## ZnO:Al (P63mc, [Al] = 1.2×10²¹ cm⁻³, 2.78% of Zn sites), periodic array of neutral dopants, at the undoped r2SCAN lattice, no spin-orbit coupling
DFT (r2SCAN) results
remark: not checked against measurements
free-electron-to-donor ratio n/ND: 1

## wurtzite Al₀.₇₅Sc₀.₂₅N with Zn on 2.08% of the cation sites and O on 2.08% of the anion sites, stress-free, one quasi-random Al35Sc12ZnN47O cell, uniform polarization reversal through the layered hexagonal structure
HSE06 on r²SCAN+rVV10 geometries results
remark: not checked against measurements
switching barrier Eb: 126.9 meV per formula unit

## amorphous InGaZnO₄ cooled from the melt at 3 K/ps, In atom (bonded to 6 O; 3.38 Å from the defect) at interstitial H (charge -1; as H on metal; nearest metals Zn at 1.8 Å, In at 1.9 Å, Zn at 2.5 Å, In at 3.4 Å and Zn at 3.5 Å)
LAK on r²SCAN geometries results
remark: such values missed their lab check, which had only other elements; a learned potential made the glass; usually not the lowest form at this charge; includes a lasting rearrangement of the glass
¹¹⁵In C_Q: 217 MHz

## individual Cu atom on a free-standing 1H-MoTe₂ monolayer in which O occupies one Te site of the upper Te plane, where it lands from below
r²SCAN+rVV10 results
Bader charge of Cu: 0.20 e
Hirshfeld magnetic moment of Cu: 0.04 μB
total magnetization: 1 μB
minimum Cu–Te separation: 2.44 Å
minimum Cu–Mo separation: 2.80 Å

## non-crystalline In-Zn oxide of metal composition In:Zn = 2:1, O atom (neighbours In at 2.07 Å (which has 5 O), In at 2.07 Å (4 O), In at 2.25 Å (5 O); 2.17 Å from the defect) at an O vacancy holding one H (charge 0; as H on metal; the missing O was bonded to 4 In; nearest metals In at 2.0 Å, In at 2.2 Å, In at 2.2 Å, In at 2.7 Å and Zn at 3.6 Å)
HSE06 on r²SCAN geometries results
remark: a learned potential made the glass; it may ionize in a larger cell; this form is never the stable one in HSE06
s-projected atomic spin population (PAW sphere): 0.008 electrons
p contribution to the atom's net spin in its projector augmented-wave (PAW) sphere: 0.072 electrons

## bare TiN(100), reaction HfCp2Cl2 → Hf(C5H5)2Cl* + Cl* (HfCp2Cl2 = dichlorobis(cyclopentadienyl)hafnium), 1.16 nm² cell, gas at 10 Pa
transition-state theory on optB88-vdW//r²SCAN+rVV10 results
remark: r2SCAN+rVV10 missed its lab check on sticking probabilities; the product can fall back, so it assumes a further step that takes 1 s
common logarithm of the net per-site reaction rate in s⁻¹ at 150 °C, competition from other reactions ignored: -3.5
common logarithm of the net per-site reaction rate in s⁻¹ at 250 °C, competition from other reactions ignored: -4.8
common logarithm of the net per-site reaction rate in s⁻¹ at 350 °C, competition from other reactions ignored: -6.2
common logarithm of the net per-site reaction rate in s⁻¹ at 450 °C, competition from other reactions ignored: -7.2

## the gas-phase dissociation Al(SiH3)3 → Al(SiH3)2 + SiH3
B2GP-PLYP-D3(BJ)//ωB97X-D3(BJ) results
remark: not checked against measurements
bond dissociation energy at 0 K: 2.81 eV

## free-standing (-111) slab of monoclinic (P21/c) Hf₀.₅Zr₀.₅O₂ with 3 cation layers, Hf and Zr in alternate planes, bare
r²SCAN+rVV10 results
remark: not checked against measurements; the k-mesh can miss a band edge
two-surface average ionization energy (IE): 6.83 eV
electron affinity averaged over both surfaces: 2.67 eV
calculated E_gap (counting any surface states): 4.17 eV

## InAs, W replacing In (WIn), with the pure elements as reservoirs
r²SCAN+rVV10 with HSE06 band edges results
remark: not checked against measurements
formation energy (EF = Eg/2): 2.72 eV
favored charge state for the Fermi level at the gap center: 1 e

## amorphous In-Ga-Zn oxide (In:Ga:Zn = 1:4:1), H on metal at interstitial H (charge -1)
HSE06 on r²SCAN geometries results
remark: such values missed their lab check, which had only other elements; a learned potential made the glass; some sites include a lasting rearrangement of the glass; most sites probably have a lower form
arithmetic mean of the ²H C_Q magnitudes at 8 sites: 0.079 MHz
²H nuclear quadrupole coupling constant C_Q (absolute value, minimum over 8 sites): 0.049 MHz
²H C_Q magnitude (max. of 8 sites): 0.105 MHz
standard deviation (1σ) of the magnitude of the ²H quadrupolar coupling constant C_Q over 8 sites: 0.018 MHz

## HfO₂ layer on the (110) surface of GaAs, mean line of the regular Hf atoms inside the amorphous HfO2 in a stack
PBEsol ΔSCF on HSE06 geometries results
remark: one small model of the interface
ΔEB(Hf 4f) relative to HfF₄(g) (solid from E_VBM of GaAs, gas from E_vac): -8.03 eV

## NaAuSn (#62), r2SCAN structure, axes b < a < c
r²SCAN + Boltzmann transport with a constant mean free path results
remark: this method missed its lab check; the bands' parts of the mean Hall coefficient nearly cancel, so unequal scattering could change even its sign
normal Hall coefficient at 295 K (low field along a, negative for n-type conduction): 1.42 ×10⁻¹⁰ m³/C
ordinary RH at 295 K (H ∥ b, low-field limit, negative if electron-like): -4.15 ×10⁻¹⁰ m³/C
weak-field ordinary Hall constant at 295 K for a c-axis field (positive if hole-like): -4.18 ×10⁻¹⁰ m³/C
ordinary Hall effect (OHE) coefficient averaged over orientations at 295 K (weak field, negative for electrons): -2.31 ×10⁻¹⁰ m³/C

## gaseous OF2, name: oxygen difluoride
B2GP-PLYP-D3(BJ)//ωB97X-D3(BJ) results
IE_ad: 13.10 eV

## hydroxylated monoclinic HfO₂(-111) surface (2.3 terminal OH/nm², 2.3 bridging OH/nm²), C atom (in C13H17HfO; bonded to H, 2 C and Hf; one of 8 alike) of the adsorbed product of the step O-H* + Hf(MeCp)2Me(OMe) → O-Hf(MeCp)2(OMe)* + CH4, coverage 0.76 per nm²
r²SCAN+rVV10 results
remark: the product may have lower forms
bonded C–H distance: 1.08 Å
minimum bond distance r_min(C–C): 1.41 Å
longest C–C bond length: 1.42 Å
bonded C–Hf distance: 2.57 Å
height h above the top non-H atom of the adsorbate-free slab: 3.5 Å

## β-Si₃N₄(0001) with 6.0 OH/nm² and 6.0 NH/nm², reaction O-H* + Hf(NMe2)4 → O-Hf(NMe2)3* + HNMe2 (Hf(NMe2)4 = tetrakis(dimethylamido)hafnium), 1.50 nm² cell, gas at 10 Pa
transition-state theory on ωB97M-V//r²SCAN+rVV10 results
remark: r2SCAN+rVV10 missed its lab check on sticking probabilities; a lower path may exist; the slab has a lower form
log10 of the forward rate constant from the adsorbed state (s⁻¹) at 250 °C: 12.5
base-10 logarithm of the reverse rate coefficient in s⁻¹ at 250 °C: 5.4
log10 of the reactive sticking coefficient at 250 °C: 0.0

## diamond cubic Si (Fd-3m), As on Si's site next to a vacancy of Si, charge 0, spin 1/2, about Cs symmetry, nucleus: As with 3 Si at 2.40 to 2.41 Å, part of the defect, 3.75 Å from the atom with the most spin
r²SCAN on HSE06 geometries results
remark: the isotropic part lacks core polarization; in a test radical the isotropic part was over 25% off the all-electron value
A_iso(⁷⁵As): 63.1 MHz
⁷⁵As anisotropic hyperfine constant b (A∥ = a + 2b): 1.18 MHz

## polar orthorhombic (Pca21) HfO2 with Lu on 6.25% of the cation sites and Ta on 6.25% of the cation sites, stress-free, one quasi-random Hf28Lu2Ta2O64 cell
DFT (PBEsol) results
mean static k value at fixed strain: 22.7
clamped static relative permittivity along a (long axis): 20.4
εb at fixed strain (static): 25.3
static relative permittivity εr along the polar c-axis at constant strain: 22.5

## GaAs (#216), beryllium on a gallium site at an antiphase domain boundary lying on (110), after sliding sideways from the ideal structure, charge -1, relative to its site in the bulk
HSE06 on r²SCAN geometries (VASP) results
remark: not checked against measurements
segregation energy at a site with 1 gallium and 3 arsenic neighbours, 0.9 Å from the fault centre: 0.277 eV
E_seg (3.0 Å from the fault midplane, coordinated by 4 As): 0.008 eV
E_seg (5.0 Å from the fault midplane, coordinated by 4 As): -0.006 eV

## gas-phase dissociative electron attachment e⁻ + TeMe → Te⁻ + CH3
r²SCAN-D4//ωB97X-D3(BJ) results
remark: not checked against measurements
thermodynamic energy threshold E_thr at 0 K: 0.21 eV

## Li₂RhAl (#216)
DFT (r2SCAN) results
remark: not checked against measurements
e-ph coupling constant: 0.295
transport electron-phonon coupling constant λtr: 0.312
logarithmic average phonon frequency ω_log: 19.8 meV

## gaseous Mg(NH2)(OiPr), name: amido(isopropoxo)magnesium
binary-encounter-Bethe (BEB) theory on Hartree-Fock orbitals with an ωB97M-V threshold results
remark: not checked against measurements
electron-impact ionization rate constant (Maxwellian EEDF, Te = 2 eV): 3.9e-16 m³/s
electron-impact ionization rate constant (Maxwellian EEDF, Te = 3 eV): 3e-15 m³/s
electron-impact ionization rate constant (Maxwellian EEDF, Te = 5 eV): 1.9e-14 m³/s
electron-impact ionization rate constant (Maxwellian EEDF, Te = 10 eV): 1e-13 m³/s

## bare Ir(111) slab, Si atom (in C2H6Si; bonded to 2 C, and to 2 Ir of the surface) of the adsorbed product of the step SiMe3* → SiMe2* + Me* (earlier: SiMe3(NMe2) dissociates at its bond to NMe2), coverage 0.98 per nm²
RPBE ΔSCF on r²SCAN+rVV10 geometries results
remark: not checked against measurements; the product may have lower forms
core-level Si 2p3/2 binding-energy shift (relative to Si bonded to N and 3 C in gaseous SiMe3(NMe2), after adding the adsorbate-free surface's work function): -1.21 eV

## bare Ru(0001), C atom (bonded to O and Ru, and to 3 Ru of the surface; one of 3 alike) of intact adsorbed tricarbonyl(1,3-cyclohexadiene)ruthenium, coverage 0.99 per nm²
r²SCAN ΔSCF on r²SCAN+rVV10 geometries results
remark: its lab check passed, but had no case like this; at best metastable, as a reacted form is lower
binding energy of the C 1s photoemission line (zero at the Fermi level, calibrated using one measured line): 285.38 eV

## Al(hfac)(CH3)2 adsorbed on Al-terminated θ-CuAl2(001), hfac: hexafluoroacetylacetonate
optB88-vdW//rev-vdW-DF2 results
remark: the same calculation in rev-vdW-DF2 missed its lab check on binding energies
ΔG of adsorption at 200 °C and a pressure of 10 Pa, harmonic adsorbate model: -1.17 eV
ΔG of adsorption at 300 °C and a pressure of 10 Pa, harmonic adsorbate model: -0.84 eV
ΔG of adsorption at 400 °C and a pressure of 10 Pa, harmonic adsorbate model: -0.52 eV